First-principles data

## Pt$_3$Os electrode on amorphous HfO$_2$
r2SCAN results
remark: a learned potential made the glass; this method failed a lab check: effective work function on HfO₂
effective gate work function φ$_m$,eff: 4.897 eV

## crystalline ScY on amorphous Al2O3
r2SCAN results
remark: a learned potential made the glass; this method failed its lab check
effective gate work function φ$_m$,eff: 3.459 eV

## crystalline MoWN$_2$ electrode on amorphous HfO$_2$, with 7 interfacial O atoms per nm²
r2SCAN results
remark: a learned potential made the glass; this method failed its lab check
effective gate work function φ$_m$,eff: 5.464 eV

## crystalline ZrN electrode on amorphous ZrO$_2$, with 4.5 interfacial O atoms per nm²
r2SCAN results
remark: a learned potential made the glass; this method failed its lab check
effective gate work function φ$_m$,eff: 3.816 eV